Calculated properties

DFT (r2SCAN) predicts that Al3PtTi2 in P63/mmc, hexagonal has a density of 6.557 g/cm³, an average nearest-neighbour interatomic distance of 2.675 angstrom, a lattice constant a of 5.180 angstrom, a c lattice constant of 8.102 angstrom and a Ti–neighbour distance averaged over the 16 closest atoms of 3.025 angstrom.

DFT-PBEsol predicts that CoMnNi14Pd6Pt2 in Fmm2, orthorhombic has a density of 11.27 g/cm³, an average nearest-neighbour interatomic distance of 2.538 angstrom, a lattice constant a of 7.325 angstrom, a length of lattice vector b of 7.350 angstrom, a c lattice constant of 21.51 angstrom and a Co–neighbour distance averaged over the 12 closest atoms of 2.584 angstrom.

DFT-PBEsol predicts that Cu2Hf5Mo in Fmmm, orthorhombic has a density of 12.97 g/cm³ and a Mo–neighbour distance averaged over the 14 closest atoms of 3.070 angstrom.

DFT (r2SCAN) predicts that CrN4Ta4W3 in I4mm, tetragonal has a density of 15.83 g/cm³, an average nearest-neighbour interatomic distance of 2.171 angstrom, a lattice constant a of 4.329 angstrom, a c lattice constant of 15.49 angstrom, a mean shortest distance from Cr to any other atom of 2.098 angstrom and a mean shortest distance from W to any other atom of 2.184 angstrom.

hybrid DFT (HSE06) gives ordered Sn2Mg0.5Zn0.5O3 in Pm, monoclinic a density of 4.657 g/cm³, an average nearest-neighbour interatomic distance of 1.992 angstrom, a lattice constant a of 4.948 angstrom, a length of lattice vector b of 3.323 angstrom, a c lattice constant of 14.32 angstrom and a β angle of the conventional unit cell of 90.09 degrees.

DFT (r2SCAN) predicts that YLuCl6 in Fm-3m has a density of 2.798 g/cm³, an average nearest-neighbour interatomic distance of 2.587 angstrom, a lattice constant a of 10.42 angstrom and a Cl–neighbour distance averaged over the 2 closest atoms of 2.605 angstrom.

DFT (r2SCAN) predicts that ordered ZrSe0.75S0.25 in C2, monoclinic has a density of 6.716 g/cm³, an average nearest-neighbour interatomic distance of 2.702 angstrom, a lattice constant a of 5.031 angstrom, a length of lattice vector b of 12.38 angstrom, a c lattice constant of 5.030 angstrom and a β angle of the conventional unit cell of 90.24 degrees.

DFT (r2SCAN) predicts that Rh12Sb3V in Im-3m, cubic has a density of 11.62 g/cm³, an average nearest-neighbour interatomic distance of 2.704 angstrom, a lattice constant a of 7.784 angstrom, a V–neighbour distance averaged over the 12 closest atoms of 2.693 angstrom and a Sb–neighbour distance averaged over the 12 closest atoms of 2.772 angstrom.